Calculated properties

The (110) surface of calcium ferrite-type CaAl2O4 (space group Pnma) was studied in r²SCAN+rVV10, where its surface energy equals 1.96 J/m2.
The (081) surface of Ta2V3B6 (space group Cmmm) was studied in DFT (r2SCAN), where its surface energy equals 3.28 J/m2.
The (101) surface of Na2HgGeSe4 (space group I-4) was studied in DFT (r2SCAN), where its surface energy equals 0.23 J/m2.
Within DFT (r2SCAN), the (100) surface of Cs2CoSe2 (space group Ibam) is found to have a surface energy of 0.18 J/m2.
The (111) surface of stannite Cu2BeSnSe4 was studied in DFT (r2SCAN), where its surface energy equals 0.44 J/m2.
Within DFT (r2SCAN), the (102) surface of ThMo2Si2C (space group P4/mmm) is found to have a surface energy of 1.99 J/m2.
The (201) surface of LaAgNb2O7 (space group P4/mmm) was studied in DFT (r2SCAN), where its surface energy equals 0.80 J/m2.
Within DFT (r2SCAN), the (111) surface of D022 VPt3 (space group I4/mmm) is found to have a surface energy of 2.14 J/m2.
The (100) surface of inverse perovskite Sc3InN was studied in DFT (r2SCAN), where its surface energy equals 1.46 J/m2.
The (111) surface of Ni4ZnAl3 (space group Pmmm) (NSP calculation) was studied in DFT (r2SCAN), where its surface energy equals 1.93 J/m2.
Within DFT (r2SCAN), the (100) surface of LaRhPdGe2 (space group P4/nmm) is found to have a surface energy of 1.22 J/m2.
The (013) surface of ThRuSi2 (space group P21/m) was studied in DFT (r2SCAN), where its surface energy equals 1.64 J/m2.